r²SCAN gives C on Si's site with added F near the interface of nitrided SiO2 on the polar faces of 4H-SiC (nitrided SiO2/4H-SiC interface 1 (Si face, (0001)), 0.7 Å into the 4H-SiC) (remark: one site in one model; one charge is only metastable; the same calculation in HSE06 missed its lab check) a trap energy ET − EV for the +3/+1 transition, with EV of 4H-SiC of -0.76 eV and a trap energy ET − EV for the +2/+1 transition, with EV of 4H-SiC of -2.50 eV.